First-principles data

HfTiS4 (P21/m), neutral S vacancy (next to 3 Ti), calculated in a cell of 36 atoms by r2SCAN+D3(BJ) → largest on-site spin moment 0.511 μ_B
BaCo2Ga9 (P6/mmm), neutral Ga vacancy (10-fold site), supercell size: 24 atoms, reference: pure elements by vdW-DF-cx (remark: doubtful: it includes the strain energy of another functional's geometry) → formation enthalpy 1.4 eV